Computed values

We ran PBEsol on a neutral missing iron atom (v<sub>Fe</sub>) (site 2 of 3) in AlFeSc in No. 38 (36 atoms/cell) and found that its density of electronic states g(E) within roughly 0.4 eV on either side of the Fermi level is 0.792 states/eV per atom, its spin polarization near the Fermi level is -10.67 %, its net μ<sub>spin</sub> per cell is 12.09 μ_B and its largest local magnetic moment (spin contribution) is 1.764 μ_B.
We ran r²SCAN+rVV10 on Sn<sub>2</sub>LaBa<sub>3</sub>O<sub>9</sub> in No. 164 and found that its density of electronic states g(E) within roughly 0.4 eV on either side of the Fermi level is 0.672 states/eV per atom.
When neutral boron in an interstitial position (B<sub>i</sub>) in CuPd<sub>2</sub>Mg in No. 123 (32 atoms/cell) is calculated with HISS, the density of electronic states g(E) within roughly 0.4 eV on either side of the Fermi level is 0.185 states/eV per atom.
We ran rev-vdW-DF2 on CdZnCu<sub>2</sub>Pt<sub>4</sub>Sc<sub>8</sub> in No. 10 and found that its density of electronic states g(E) within roughly 0.4 eV on either side of the Fermi level is 0.683 states/eV per atom.
When Pb<sub>2</sub>Ti<sub>6</sub>O in No. 164 is calculated with LDA, the density of electronic states g(E) within roughly 0.4 eV on either side of the Fermi level is 1.092 states/eV per atom.
We ran r²SCAN+D3(BJ) on neutral hafnium on the selenium site (Hf<sub>Se</sub>) (site 3 of 5) in TaHf<sub>4</sub>Se<sub>10</sub> in No. 164 (45 atoms/cell) and found that its density of electronic states g(E) within roughly 0.4 eV on either side of the Fermi level is 0.377 states/eV per atom.
We ran r2SCAN on Sn<sub>2</sub>TiZr<sub>5</sub> in No. 6 and found that its density of electronic states g(E) within roughly 0.4 eV on either side of the Fermi level is 0.878 states/eV per atom and its energy of mixing ΔE<sub>mix</sub> (reference states: Ti<sub>3</sub>Sn and Zr<sub>3</sub>Sn, both in space group Pmmn) is 16.27 meV per atom.
We ran r2SCAN on neutral hydrogen in an interstitial position (H<sub>i</sub>) in Nb<sub>5</sub>Ge<sub>2</sub>Sb in No. 140 (32 atoms/cell) and found that its density of electronic states g(E) within roughly 0.4 eV on either side of the Fermi level is 0.534 states/eV per atom.
We ran WC on a substitutional copper impurity at the palladium site (Cu<sub>Pd</sub>) in InNiPdMg in No. 216 (12.5% Cu substitution) and found that its density of electronic states g(E) within roughly 0.4 eV on either side of the Fermi level is 0.492 states/eV per atom.
When a neutral Zr-on-Hf antisite in HfZrGe2As2 in P4mm (24-atom cell) is calculated with LDA, the density of electronic states g(E) within roughly 0.4 eV on either side of the Fermi level is 0.343 states/eV per atom.
When a substitutional tantalum impurity at the calcium site (Ta<sub>Ca</sub>) (next to 3 Ga, 7 In and 3 Pt) in GaIn<sub>3</sub>Pt<sub>2</sub>Ca<sub>2</sub> in No. 8 (sublattice concentration 1/8) is calculated with PBEsol, the density of electronic states g(E) within roughly 0.4 eV on either side of the Fermi level is 0.429 states/eV per atom.
We ran HSE03 on a substitutional tantalum impurity at the titanium site (Ta<sub>Ti</sub>) in SnNi<sub>2</sub>Ti in No. 225 (sublattice concentration 1/8) and found that its density of electronic states g(E) within roughly 0.4 eV on either side of the Fermi level is 0.396 states/eV per atom.
When a neutral missing carbon atom (Va<sub>C</sub>) in VTi<sub>2</sub>C in No. 194 (32 atoms/cell) is calculated with HSE03 (remark: doubtful: the cells may differ in a second way, such as a distortion that only some of them made, so their differences needn't come from the stated change), the density of electronic states g(E) within roughly 0.4 eV on either side of the Fermi level is 0.749 states/eV per atom.
We ran r²SCAN+SOC on a substitutional phosphorus impurity at the tellurium site (P<sub>Te</sub>) (site 1 of 2) in ZnY<sub>6</sub>Te<sub>3</sub>S<sub>2</sub> in No. 12 (sublattice concentration 1/9) and found that its density of electronic states g(E) within roughly 0.4 eV on either side of the Fermi level is 0.381 states/eV per atom.
When a substitutional zinc impurity at the nickel site (Zn<sub>Ni</sub>) (site 1 of 3) in Ni<sub>5</sub>Co<sub>4</sub>Fe<sub>3</sub> in No. 10 (sublattice concentration 1/10) is calculated with PBEsol, the density of electronic states g(E) within roughly 0.4 eV on either side of the Fermi level is 0.889 states/eV per atom, the spin polarization near the Fermi level is -41.74 %, the net μ<sub>spin</sub> per cell is 33.39 μ_B and the largest local magnetic moment (spin contribution) is 2.715 μ_B.
When Ag<sub>9</sub>Mg<sub>2</sub>Sr in No. 12 is calculated with r²SCAN+D3(BJ), the density of electronic states g(E) within roughly 0.4 eV on either side of the Fermi level is 0.311 states/eV per atom.